DFT-r2SCAN predicts that SrNi2Cu (space group R3m) has an interband ε2 (0.5 eV) of 26, an interband ε2 (0.75 eV) of 17, an interband ε2 (1 eV) of 16, an interband ε2 (1.25 eV) of 16, an interband ε2 (1.5 eV) of 21 and an interband ε2 (2 eV) of 14.